Calculated properties

At the r2SCAN+rVV10 level, Hf4Ni15Al intermetallic (space group P4/mmm, #123) shows a formation enthalpy of -0.5 eV per atom.
At the PBEsol level, the (110) surface of Nb3B2 (niobium boride) (space group P4/mbm, #127) shows an E_vac − EF of 3.7 eV. Experiment gives Nb3B2 (P4/mbm) a work function of 3.37 eV (298 K).